{"compound": "bare Al(111)", "system": "O atom (in O3Ru; bonded to Ru) of reacted RuO4 (split into O3Ru (on Al) and O (on Al)), coverage 0.91 per nm²", "method": "PBEsol ΔSCF on r²SCAN+rVV10 geometries", "remark": "its lab check passed, but had no case like this; other products may be lower", "binding energy of the O 1s photoemission line (zero at the Fermi level, calibrated using one measured line) [eV]": 529.66}
{"compound": "Nb(OH)3F2 + H2O → Nb(OH)4F + HF (gas-phase protonolysis)", "method": "ωB97X-D3(BJ)", "r(Nb–F) of the reacting bond in the first reactant [Å]": 1.92, "MBO of the reacting Nb–F bond in reactant 1": 0.82, "Hirshfeld charge of Nb in the first reactant [e]": 1.06, "d(H–O) of the reacting bond in the second reactant [Å]": 0.96, "H–O Mayer bond order in the second reactant (reacting bond)": 1.00}
{"compound": "interstitial H near the interface of pseudomorphic Ge on Si(001)", "system": "d = 6.8 Å into Si from interface 1, 2-fold Si coordination for q = +1, 1-fold for q = -1", "method": "HISS", "remark": "one site in one model; the same calculation in HSE06 missed its lab check", "(+1/-1) charge transition level above the Ge VBM [eV]": 0.03}
{"compound": "monoclinic ZrO2", "space_group": "P21/c", "system": "Ge–F complex (Ge(Zr)–F(i)), charge 0, spin 1/2, about C1 symmetry, nucleus: F with 3 Zr at 2.15 to 2.64 Å and 3 O at 2.40 to 2.46 Å, part of the defect, 2.4 Å from the atom with the most spin", "method": "DD-PBE0 on HSE06 geometries", "remark": "a lower, rearranged state exists", "Fermi contact hyperfine constant for ¹⁹F [MHz]": -6.42, "axial component b of the fluorine-19 hyperfine interaction (A∥ = a_iso + 2b) [MHz]": -2.82, "net unpaired spin inside the atomic Voronoi polyhedron [electrons]": 0.000}
{"compound": "HfZrO4", "space_group": "P-1", "system": "Mn substituting for Zr, atomically ordered alloy", "method": "DFT-HSE06", "remark": "this charge state isn't settled", "nearest-neighbour Mn–O distance, charge state +3 [Å]": 1.66, "distance of the Mn atom from the lattice site, charge +3 [Å]": 0.61, "nearest-neighbour Mn–O distance, charge state +1 [Å]": 1.84, "distance of the Mn atom from the lattice site, charge +1 [Å]": 0.39, "nearest-neighbour Mn–O distance, charge state 0 [Å]": 1.84, "distance of the Mn atom from the lattice site, charge 0 [Å]": 0.29}
{"compound": "SiMe3(NHSiMe3) adsorbed on fluorinated rutile TiO2(110), with 5.2 terminal F and 5.2 bridging F per nm²", "system": "coverage 0.87 per nm², reacted: Si2C6H19NF (with F from the surface, unbound), 1 Si-C bond opened and 1 C-N bond formed", "method": "rev-vdW-DF2//r²SCAN+rVV10", "remark": "not checked against measurements; electrons probably enter the slab's conduction band, so it's sensitive to the cell and method; depends on the slab's thickness; the surface is metastable, as it has a lower form; other products may be lower", "adsorption energy with surface reaction, referenced to the gas-phase molecule (exothermic negative) [eV]": -2.28}
{"compound": "3C-SiC", "system": "Pb substituting for Si, electrically neutral", "method": "r²SCAN + T-matrix", "remark": "not checked against measurements", "f_res,min from the phonon scattering phase shifts, sharp or broad resonance [THz]": 3.4}
{"compound": "amorphous Ga-Zn oxide (Ga:Zn = 5:1)", "system": "O atom (bonded to 3 Ga; 2.86 Å from the defect) at interstitial H (charge -1; as H on metal; nearest metals Ga at 1.5 Å, Zn at 2.2 Å, Ga at 2.7 Å, Ga at 3.0 Å and Ga at 3.3 Å)", "method": "HSE06 on r²SCAN geometries", "remark": "such values missed their lab check; a learned potential made the glass; usually not the lowest form at this charge; includes a lasting rearrangement of the glass", "¹⁷O quadrupole coupling constant (C_Q) [MHz]": 6.68}
{"compound": "AlN(10-10) with all Al on-top sites singly occupied by NH2 and all N on-top sites by H", "system": "band of the symmetric N-H stretch of weakly hydrogen-bonded NH2 bonded to Al (2 modes per cell) at the reacting site before the step N-H* + N-Hf(NH2)3* → (N)2Hf(NH2)2* + NH3 (earlier: HfCl4 binds at N-H and loses Cl as HCl, then NH3 replaces the grafted group's Cl with NH2, releasing HCl (three times)), cell area 0.9 nm²", "method": "r²SCAN+rVV10", "⟨d⟩ of the stretching bonds [Å]": 1.013, "Cartesian force constant of the bonded pair projected onto the bond axis [eV/Å²]": 41.2, "d(H···N) [Å]": 2.43}
{"compound": "Ge–Si oxidation by ClO⁻(aq) in SiGe modeled as the GeH(SiH3)(OH)-SiH3 cluster", "system": "1 M etchant plus 3 more explicit water molecules, one-step oxidation channel, not the lowest channel identified", "method": "LC-ωPBE-D3(BJ)/SMD//B3LYP-D4", "remark": "this method missed its lab check; only the oxidant's O transfer was searched, and its Cl transfer may be much faster; ωB97M-V's barriers for Ge and SiGe are far above those from measured etch rates", "overall free-energy barrier ΔG‡ (25 °C, largest climb from the reactants or any earlier minimum) [kJ mol⁻¹]": 73.2}
{"compound": "freestanding anatase (I41/amd) TiO2 (101) slab with 6 cation layers", "system": "2×1 cell, bare, 1 Al_Ti + 1 H_i per 39 Å² cell, dopants in the outermost cation layer", "method": "r²SCAN on r²SCAN+rVV10 geometries", "remark": "not checked against measurements", "solution energy (taking up corundum and H2O and giving off rutile TiO2) [eV per Al]": -0.282, "change in E_vac(dopant side) − E_vac(far side) due to doping [eV]": -0.56}
{"compound": "a-SiO2 (4.1 F/nm²)", "system": "N atom (bonded to H, C and N) of intact adsorbed 1,2,4-triazole, θ = 0.69 nm⁻²", "method": "PBEsol ΔSCF on r²SCAN+rVV10 geometries", "remark": "not checked against measurements; one small patch, and a learned potential made the glass; the surface is metastable, as it has a lower form", "core-level N 1s binding-energy shift (relative to N bonded to H, C and N in gaseous triazole) [eV]": 0.79}
{"compound": "MgZnO2:In (space group Pmc2₁) with In substituting 12.5% of Zn, [In_Zn] = 2.6×10²¹ cm⁻³", "system": "ordered alloy phase, periodic dopants in the neutral charge state, undoped r2SCAN lattice vectors, spin-orbit effects omitted", "method": "TASK on r²SCAN geometries", "remark": "the same calculation in HSE06 missed its lab check; the Fermi level is uncertain", "Fermi level relative to the valence band maximum [eV]": 4.541, "blue shift of the absorption edge [eV]": 0.789}
{"compound": "a-Y2Si2O7", "system": "one Ne atom", "method": "transition-state theory on r²SCAN on r²SCAN+rVV10 geometries", "remark": "not checked against measurements; a learned potential made the glass; uncertain by an order of magnitude or more; a real film may be far more permeable", "lg P at 25 °C (permeability P in mol/(m·s·Pa), dilute permeant, median over 5 cells)": -49.3, "lg P at 200 °C (permeability P in mol/(m·s·Pa), dilute permeant, median over 5 cells)": -36.2, "lg P at 400 °C (permeability P in mol/(m·s·Pa), dilute permeant, median over 5 cells)": -29.5, "lg P at 900 °C (permeability P in mol/(m·s·Pa), dilute permeant, median over 5 cells)": -22.8}
{"compound": "RuTi", "space_group": "Pm-3m", "system": "Sc diffusion via vacancies, on the Ti sublattice, in a pair with one Ti vacancy", "method": "DFT-r2SCAN", "Bader charge of Sc in the lowest-energy configuration [e]": 1.49, "magnetic moment of Sc in the lowest-energy state [Bohr magnetons]": 0, "defect relaxation volume in the ground state [Å³]": -2.3, "d_min(Sc-Ru) in the lowest-energy configuration [Å]": 2.66, "d_min(Sc-Ti) in the lowest-energy configuration [Å]": 3.07}
{"compound": "bare rutile SnO2(110)", "system": "ordered monolayer of the carboxylic acid C7H6O2 (R-COOH → RCOO* + H*, R = phenyl, H* on a surface anion), 2.33 molecules per nm², 1 per cell", "method": "rev-vdW-DF2", "remark": "sensitive to the slab's thickness", "mean number of adsorbate–substrate bonds [per molecule]": 2, "average distance from the adsorbate's O to the surface Sn atoms it is bonded to [Å]": 2.17}